First-principles data

| compound | space group | case | functional | remark | result |
|---|---|---|---|---|---|
| SrAgGaN | #129 | at the lattice parameters of SrCuGaN | SCAN | doubtful | density of states N(E) averaged over approximately EF ± 0.2 eV 0.215 states/eV per atom |
| In₃PSb₂ | #156 | - | PBEsol | - | elastic constant C33 90.80 GPa; elastic constant C44 20.01 GPa; isotropic Poisson ratio (VRH) 0.301; empirically estimated Vickers hardness 3.342 GPa; longitudinal wave velocity of the polycrystalline aggregate 3.773 km s⁻¹; isotropic aggregate VS 2.015 km s⁻¹ |